Simulation summary

crystal & space group & functional & net magnetization [μB per atom] \\
\hline
orthorhombic Fe4 Zn9 Zr11 & Cmmm, no. 65 & DFT-r2SCAN & 0.20 \\
monoclinic F7 Pu1 Rb3 & Cm, no. 8 & r2SCAN+U & 0.36 \\
cubic Ta2 V1 W1 & Fm-3m, no. 225 & DFT-r2SCAN & 0.00 \\
K2EuF5 & Pnma & DFT-r2SCAN & 0.00 \\
Cs2PdF5 & P4/mmm & DFT-r2SCAN & 0.00 \\
monoclinic Cl9 Cs3 Cu1 Pb2 & C2/m, no. 12 & r2SCAN+U+rVV10 & 0.00 \\
orthorhombic Ba3 F10 Pa1 & Cmcm, no. 63 & DFT-r2SCAN & 0.07 \\
monoclinic Cu4 La11 Si6 & C2/m, no. 12 & DFT-r2SCAN & 0.03 \\
hexagonal Co1 Mn3 O8 & P63mc, no. 186 & r2SCAN+U & 0.67 \\
FrCl8 & C2/m & r2SCAN+rVV10 & 0.00 \\
monoclinic Cr1 Ge2 Li1 O6 & C2/c, no. 15 & r2SCAN+U & 0.30 \\
triclinic Ag1 Cl8 Li2 Pt1 & P-1, no. 2 & DFT-r2SCAN & 0.00 \\
monoclinic Co1 Fe2 Pt8 & C2/m, no. 12 & DFT-r2SCAN & 1.05 \\
BaPu2Se4 & Cmcm & r2SCAN+rVV10 & 0.71 \\
rhombohedral Cr2 Mn1 O6 Zn1 & R3, no. 146 & r2SCAN+U & 0.90 \\
monoclinic Ag1 Au1 Zr1 & P21/m, no. 11 & DFT-r2SCAN & 0.00 \\
monoclinic Cr1 Cs1 O8 P2 & C2/m, no. 12 & r2SCAN+U & 0.08 \\
monoclinic P4 Sb1 Sr8 & C2/m, no. 12 & r2SCAN+rVV10 & 0.07 \\
tetragonal In1 Mo1 O6 Sb1 & P42nm, no. 102 & DFT-r2SCAN & 0.00 \\
tetragonal Ge1 La5 Zn4 & P4/mmm, no. 123 & DFT-r2SCAN & 0.00 \\
tetragonal Ir1 Pd1 V2 & P4/mmm, no. 123 & DFT-r2SCAN & 0.00 \\
tetragonal Eu1 Ni1 O1 Se1 & P4/nmm, no. 129 & DFT-r2SCAN & 1.25 \\
BiCd2FeO6 & P21/c & r2SCAN+U & 0.00 \\
orthorhombic Cd1 Ce1 Rb1 Se3 & Cmcm, no. 63 & r2SCAN+rVV10 & 0.00 \\